Computed values

ZnCdMg [#74] was studied in PBEsol (remark: without LO-TO splitting), where its top zone-centre optical mode equals 247 1/cm.

SnMgSi2Sb4 [#82] was studied in HSE12s, where its calculated energy gap equals 0.00 eV.

L12 Pt3Fe [#221] (+0.8% (001) biaxial strain) was studied in PBEsol (remark: not the ground state), where its mean density of states in a window of roughly ±0.2 eV centred on EF equals 1.171 states/eV per atom, its mean Fermi speed equals 3.064 10⁵ m/s, its degree of spin polarisation around EF equals -41.48 %, its max. atomic spin moment ms equals 3.278 Bohr magnetons, its E(ε) − E(0) equals 1.822 meV atom⁻¹ and its average in-plane stress (tensile positive) equals 2.495 GPa. As measured, unstrained Pt3Fe (Pm-3m) has an ordered moment of 3.3 μB (for Fe).

VYS4 [#141] was studied in PBEsol, where its Voigt–Reuss–Hill shear modulus equals 20.15 GPa, its Hill Young's modulus EH equals 54.45 GPa, its elastic modulus C11 equals 112.8 GPa, its elastic modulus C12 equals 19.87 GPa and its elastic modulus C13 equals 39.09 GPa.

CsAuC2 [P4/mmm] was studied in PBEsol, where its min. optical phonon freq. at Γ (imag. as negative) equals 17.02 1/cm.

Within r2SCAN, Ag3ScY2 [#123] (in the Y2ScCu3 lattice) is found to have a mean nearest-neighbour (NN) spacing of 2.902 Å and a mean distance between the Ag site and its first-shell neighbors of 3.076 Å.

Within HSE06, NiRhTa [#194] is found to have a volume per atom of 13.7 A^3/atom.

ordered In0.5Al0.5P0.25Sb0.75 [#160] was studied in PET-OMAD-S (machine-learned potential), where its elastic modulus C44 equals 19.99 GPa, its νH equals 0.310, its empirical-model Hv equals 3.306 GPa, its polycrystalline longitudinal sound velocity equals 4.060 km s⁻¹, its vt (polycrystal) equals 2.131 km s⁻¹ and its Debye temperature from elastic constants equals 230.2 K.

Within r2SCAN+rVV10, Co3MoTi4 [#123] is found to have a mean density of states in a window of roughly ±0.2 eV centred on EF of 0.899 states/eV per atom.

Within PBEsol, Ru2CaS5O [#8] is found to have an average distance between O and its 2 nearest neighbours of 2.019 Å and an average distance between S and its 2 nearest neighbours of 2.280 Å.

Within PBEsol, BaLaCu2Sn2 [P-3m1] is found to have a ρ of 6.806 g/cm³, a mean nearest-neighbour (NN) spacing of 2.926 Å, a lattice constant a of 4.680 Å, a cell parameter along the c axis of 8.243 Å and a mean bond length between the Cu site and its 3 nearest neighbours of 2.707 Å.

Within HSE06, YLaO3 [#156] (periodic 1/1 multilayer) is found to have a calculated energy gap of 5.55 eV.